| compound | space group | system | functional | remark | result |
|---|---|---|---|---|---|
| hcp Ru(0001) / 7 atomic planes of hcp Ti(0001) / hcp Ru(0001) junction | - | bottom-up layer order, 16:13:16 surface meshes in the common cell, largest strain 1.5%, in-plane misorientation of close-packed rows 14° between layers 1 and 2 and 14° between layers 2 and 3 | PBEsol + Landauer transport | the same calculation in r2SCAN missed its lab check on sharp joins of pure metals; an idealized interface | specific resistance 2.49 fΩ m²; mean electron reflection probability 80.6 %; G/A (Landauer) 0.3243 ×10¹⁵ S/m² |
| α-quartz SiO2 | No. 154 | defect pair of a substitutional nitrogen impurity at the oxygen site and a substitutional arsenic impurity at the silicon site, charge -1, spin 1/2, about C1 symmetry, nucleus: O with 1 Si at 1.61 Å and 1 As at 1.80 Å, 1.8 Å from the atom with the most spin | hybrid DFT (HSE06) | this charge is never the stable one | Fermi contact hyperfine coupling a_iso of ¹⁷O -55.8 MHz; anisotropic part b of the ¹⁷O hyperfine interaction (A∥ = a_iso + 2b) -4.34 MHz; electric quadrupole interaction constant eQV_zz/h of O-17 -7.20 MHz; electric field gradient asymmetry parameter 0.35; local spin population from Voronoi analysis 0.029 electrons; s contribution to the site's PAW-sphere spin magnetisation 0.006 electrons |
| bare Ge(100), with buckled dimers (p(2×2)) | - | O atom (bonded to Mo, and to Ge of the surface) of intact adsorbed MoO2Cl2, coverage 0.78 per nm² | HSE06 ΔSCF on r2SCAN+rVV10 geometries | not checked against measurements; less sure, as electrons probably drifted into a level that the hole pulls down | O 1s XPS chemical shift referenced to the O atom bonded to Mo in the free MoO2Cl2 molecule -2.91 eV |
| scission of surface-bound CH3C(C)CCH2 into surface-bound CH3CC and CH2C on Ru(0001) | - | - | optB88-vdW//rev-vdW-DF2 | not checked against measurements | ΔE of reaction with adsorbates at infinite separation -0.13 eV |
| an adatom of Sn on free-standing monolayer 2H-WSe2 | - | - | hybrid DFT (HSE06) | not checked against measurements | charge-neutral formation energy, α-Sn reference 2.55 eV |
| hexagonal SiC (4H, P6₃mc) containing 7.6×10²⁰ Sn atoms/cm³ in place of 1.56% of the C atoms | - | dopants: neutral and periodic, site: hexagonal, neighbors: 4 Si, lattice: undoped r2SCAN, site symmetry: 3m, SOC: off | LAK on r2SCAN geometries | not checked against measurements; another form is close in energy, and other methods may prefer it | VBM shift upon doping, with host-core alignment -0.140 eV; unfolded spectral weight of the valence band maximum 80 %; proportion of the VBM wavefunction residing on Sn 1.7 %; doping-induced conduction band edge shift (aligned at the host cores) -0.054 eV; band-unfolding weight of the CBM state 92 %; percentage contribution of tin to the conduction band minimum (CBM) 2.4 % |
| tetragonal P42/nmc phase of ZrO2 with La (12.5% of cation sites) and Si (6.25% of cation sites), charge-balanced by vacancies on 3.12% of the O sublattice | - | zero pressure, one Zr26La4Si2O62 SQS | r2SCAN+rVV10 | the tetragonal cell is distorted, and is tetragonal only on average | effective number of nearest neighbors of O 3.1; average first-shell bond length of O 2.108 Å |
| (NH2 + H)/Si(100)-(2×1) (one pair per dimer, all NH2 on one side of the row) | - | C atom (bonded to 3 H and Al; one of 2 alike) of intact adsorbed AlMe2Cl, adsorbed at a surface density of 0.85 × 10¹⁴ per cm² | PBEsol ΔSCF on r2SCAN+rVV10 geometries | its lab check passed, but had no case like this | C 1s BE (vs. E_vac of the adsorbate-free surface, one-point calibration to experiment) 287.67 eV |
| amorphous In-Ga-Zn-O (In:Ga:Zn = 2:1:1) | - | O atom (neighbours Ga at 1.83 Å (which has 4 O), In at 2.13 Å (5 O), In at 2.16 Å (5 O)), pristine, quenched model 7 | LAK ΔSCF on r2SCAN geometries | not checked against measurements; a learned potential made the glass | core-electron binding energy shift ΔCEBE of O 1s from the O mean in the defect-free film -0.09 eV |
| ferroelectric LiNbO3 | R3c | Zn on Li's site, with the pure elements as reservoirs | rev-vdW-DF2 with HSE06 band edges | not checked against measurements | defect formation energy with EF halfway between the VBM and CBM 1.12 eV; lowest-formation-energy charge state at midgap 1 e |
| w-Al0.75Sc0.25N:(Hf,C) with Hf substituting 2.08% of cations and C substituting 2.08% of anions | - | fully relaxed, single Al35Sc12HfCN47 SQS, single domain | DFT (PBEsol) | the same calculation in r2SCAN+rVV10 missed its lab check | piezoelectric charge coefficient (d33) 21.9 pm/V; piezoelectric charge coefficient (d31) -7.9 pm/V; piezoelectric charge coefficient (d15) -2.7 pm/V; thin-film piezoelectric coefficient d33,f along c, substrate-clamped 12.25 pm/V |
| amorphous InGaZnO4 (cooled at 3 K/ps) | - | O atom (bonded to 1 In, 1 Ga and 1 Zn; 3.10 Å from the defect) at an O vacancy (charge 0; the missing O was bonded to 1 In, 1 Ga and 2 Zn; nearest metals Ga at 1.5 Å, Zn at 1.5 Å, In at 2.2 Å, Zn at 2.5 Å and Zn at 3.6 Å) | DFT (r2SCAN) | such values missed their lab check; a learned potential made the glass | C_Q(¹⁷O) 4.46 MHz; quadrupolar asymmetry parameter ηQ 0.67 |
| wurtzite GaN | P63mc | Ti on Ga's site, in its lowest form at each charge | hybrid DFT (HSE06) | not checked against measurements | hydrostatic strain-induced shift in formation energy for charge state q = 0 at ΔV/V = -1.5% 65 meV; hydrostatic strain-induced shift in formation energy for charge state q = 0 at ΔV/V = +1.5% -63 meV; change in defect formation energy at -2% biaxial strain in the (001) plane for charge state 0 169 meV; change in defect formation energy at +2% biaxial strain in the (001) plane for charge state 0 -187 meV; strain-induced shift in formation energy for the lowest-energy defect orientation, uniaxial stress along [100], -1% strain, q = 0 17 meV; strain-induced shift in formation energy for the lowest-energy defect orientation, uniaxial stress along [100], +1% strain, q = 0 -40 meV |
| polar orthorhombic (Pca21) HfO2 with Mg on 3.12% of the cation sites and compensating vacancies on 1.56% of the O sites | - | (001)-oriented film at +1% epitaxial strain, biaxial, one Hf31MgO63 special quasirandom structure, uniform switching through the Pbcm phase, oxygen ions passing through the cation planes | r2SCAN+rVV10 | this method missed its lab check; real films switch at far lower fields | Ec,int from the path's maximum slope, forward direction 17.2 MV/cm; intrinsic coercive field from the maximum slope of the switching path, backward 17.2 MV/cm |
| vapor-phase BCl3 addition to WOCl4 producing W(BCl2O)Cl5 | - | - | transition-state theory with Eckart tunneling on r2SCAN-D4//ωB97X-D3(BJ) | not checked against measurements; may be far slower at low pressure | log10 of the high-pressure-limit rate constant (cm³ molecule⁻¹ s⁻¹) at 100 °C -21.8; log10 of the high-pressure-limit rate constant (cm³ molecule⁻¹ s⁻¹) at 200 °C -20.3; log10 of the high-pressure-limit rate constant (cm³ molecule⁻¹ s⁻¹) at 300 °C -19.4; log10 of the high-pressure-limit rate constant (cm³ molecule⁻¹ s⁻¹) at 400 °C -18.7 |
| bare TiN(100) | - | - | r2SCAN ΔSCF on r2SCAN+rVV10 geometries | its lab check passed, but had no case like this | N 1s core-level binding energy of interior atoms in the bulk, relative to EF and calibrated against one experimental line 397.22 eV |
| amorphous In-Ga-Zn-O (In:Ga:Zn = 1:3:6) | - | O atom (neighbours Ga at 1.90 Å (which has 5 O), Zn at 1.91 Å (4 O), Zn at 2.01 Å (5 O), Zn at 2.22 Å (4 O)), pristine, quenched model 4 | HSE06 ΔSCF on r2SCAN geometries | not checked against measurements; a learned potential made the glass | core-electron binding energy shift ΔCEBE of O 1s from the O mean in the defect-free film 0.04 eV |
| surface decomposition of CH2* to CH* + H* on the Al termination of RuAl(100) | - | - | rev-vdW-DF2 | - | C–H distance in the transition state, breaking bond 1.90 Å; modulus of the imaginary harmonic frequency of the transition structure on a rigid slab 722 cm^-1; net Bader charge of the adsorbate at the transition state -1.88 e; zero-point energy contribution to the forward activation barrier -0.15 eV |
| peroxide O-O bond arising from self-trapping of holes (net charge +2) in amorphous In-Ga-Zn-O with [In]:[Ga]:[Zn] = 1:2:1 | - | - | HISS | a learned potential made the glass; not checked against measurements, and a related check on crystals missed | site-to-site standard deviation of the +2/0 thermodynamic transition level (sites at the valence band edge) 0.25 eV; σ[ε(+2/0) − Ev] across sites at the VBM 0.18 eV |
| clean, distorted cubic TaN(100) surface | - | F atom (bonded to Ta of the surface; F-surface Ta 1.91 Å; one of 2 alike) of reacted NF3 (split into N (on Ta) and 3 × F (on Ta)), adsorbed at a surface density of 0.65 × 10¹⁴ per cm² | RPBE ΔSCF on r2SCAN+rVV10 geometries | not checked against measurements; the thin slab distorts; the surface is metastable, as it has a lower form; the slab is probably too thin, so it may be 0.4 eV off; other products may be lower | F 1s CLS vs. N-bonded F in gas-phase NF3 (WF of the adsorbate-free surface added) -7.30 eV |
| substitutional nitrogen impurity (N_O) in amorphous In-Ga-Zn-O of composition In:Ga:Zn = 3:2:1 | - | O site, pre-defect bonds 1.85/1.97 Å to Ga and 2.25/2.63 Å to In, EF = EC, vs. ½N2 and ½O2 | HISS | a learned potential made the glass; not checked against measurements, and a related check on crystals missed; one site in one model | formation energy at charge +1 6.46 eV |
| the aqueous oxidation of the In-P bond of In(OH)2(H2O)-PH2 (a cluster model of InP) by HO2⁻ | - | 3 further explicit waters, etchant at 1 mol/L, multistep oxidation | ωB97M-V/SMD//B3LYP-D4 | this method missed its lab check; includes the metal's uptake of water; the metal may hold too few waters | ΔG(separated reactants → reactant complex) at 25 °C -36.2 kJ mol⁻¹; Gibbs energy of the first intermediate relative to the separated reactants (with the bond whole and no new group other than water on the metal after the oxidant has split, 25 °C) -348.9 kJ/mol; Gibbs free energy of TS2 (In–O bond formation) relative to the separated reactants at 25 °C -335.0 kJ mol⁻¹; Gibbs energy of the second intermediate relative to the separated reactants (with the bond whole and a new group other than water on the metal after the oxidant has split, 25 °C) -336.4 kJ/mol; TS3 Gibbs energy vs. free reactants (2 H transfers, 25 °C) -307.8 kJ mol⁻¹; Gibbs energy of the third intermediate relative to the separated reactants (with the bond whole and a new group other than water on the metal after the oxidant has split, 25 °C) -320.0 kJ/mol |
| Ta | No. 229 | neutral lattice vacancy | PBEsol on r2SCAN geometries | not checked against measurements | defect formation energy, ΔEf 3.27 eV |
| Si_3≡Si• + F near the Al2O3/Si(001) interface | - | d = 0.6 Å into Si, interface 2: lower Si(001)/Al2O3 | DFT (r2SCAN) | one site in one model; the site was built around H, so may be tight; a lower structure may be missing; not checked against measurements | binding energy with respect to atomic F (positive = exothermic binding), q = 0 → 0 5.90 eV; binding energy relative to an isolated F atom with the Fermi level at the Si valence band maximum (positive = bound) 5.90 eV; binding energy relative to an isolated F atom with the Fermi level at Si midgap (positive = bound) 5.90 eV; F detachment energy to a free atom (electron chemical potential at the Si conduction band bottom, positive if bound) 5.64 eV |
| amorphous Ta2O5 surface with an OH density of 4.7 nm⁻² | - | dichlorobis(cyclopentadienyl)hafnium adsorbed, at a gas pressure of 10 Pa, in a 1.27 nm² simulation cell | transition-state theory on HSE06-D3(BJ)//r2SCAN+rVV10 | not checked against measurements; one patch of a glass that a learned potential made; the slab has a lower form | log10 θ_mol,eq (fractional, non-reactive) at 250 °C 0.0 |
| *BHBr → *BBr + *H over Mo(321) | - | - | rev-vdW-DF2 | not checked against measurements | ΔE of reaction with adsorbates at infinite separation -0.71 eV |
| the aqueous cleavage of the Si-O bond of Si(OSiH3)F2-OSiH3 (a cluster model of SiO2) by HF | - | 6 further explicit waters, etchant at 1 mol/L, associative path | r2SCAN-D4/SMD//B3LYP-D4 | this method missed its lab check; the change with temperature is unreliable | log10 of the Eyring rate constant per bond (s⁻¹) at 80 °C and 1 M etchant 5.8 |
| β-Si3N4 | - | defect pair of an interstitial oxygen atom and a substitutional carbon impurity at the silicon site, charge -1, spin 1/2, about C1 symmetry, nucleus: N with 2 Si at 1.71 Å, with the most spin | PBEsol on HSE06 geometries | this charge is never the stable one | isotropic hyperfine parameter A_iso of ¹⁴N 18.0 MHz; ¹⁴N anisotropic hyperfine constant b (A∥ = a + 2b) 30.3 MHz; ¹⁴N NQCC 4.27 MHz; local spin population from Voronoi analysis 0.643 electrons |
| polar orthorhombic (Pca21) Hf0.5Zr0.5O2 with Sc on 6.25% of the cation sites and compensating vacancies on 1.56% of the O sites | - | single-domain (001) epitaxial film at +1% in-plane biaxial strain, single Hf15Zr15Sc2O63 SQS, 1 ∥ long axis, 3 ∥ polarization defined relative to the fluorite phase | DFT (r2SCAN) | not checked against measurements | elastic stiffness constant C44 82 GPa; elastic stiffness constant C55 73 GPa; elastic stiffness constant C66 107 GPa |
| gaseous InMe3(SMe2) | - | - | PBE0-D3(BJ) | - | permanent electric dipole moment 3.55 D; E_HOMO -6.55 eV; calculated ε_LUMO − ε_HOMO 6.15 eV; E_ZPVE 480.1 kJ mol⁻¹; standard molar entropy at 298 K 513 J/(mol K); harmonic frequency of the strongest IR band 698 cm^-1 |
| C at the coincidence boundary between Cu (001) and TiN (001) | - | 0.83 nm² of interface per solute atom, surface cell ratio 13:9, relative rotation 33.7°, residual TiN strain 1.5% / 1.5% | DFT (r2SCAN) | not checked against measurements; an idealized interface, with no sites tried inside the TiN | E_seg at the most stable segregation site, relative to an interstitial site in bulk Cu (negative if bound) -1.45 eV |
| 4H-SiC | - | defect pair of a substitutional phosphorus impurity at the silicon site and a substitutional nitrogen impurity at the carbon site, 4H polytype, 0 charge state, C site with 4 Si neighbors at 1.88–1.90 Å and Si site with 4 C neighbors at 1.88–1.89 Å | DFT (r2SCAN) | such values missed their lab check | C 1s ΔBE (initial state, defective minus perfect crystal, 2-atom average at 4.1 Å from the defect center) -0.08 eV; initial-state chemical shift of the carbon 1s binding energy for one atom 4.3 Å from the centre of the defect, referenced to the perfect lattice -0.09 eV; initial-state chemical shift of the carbon 1s binding energy for one atom 5.3 Å from the centre of the defect, referenced to the perfect lattice -0.17 eV |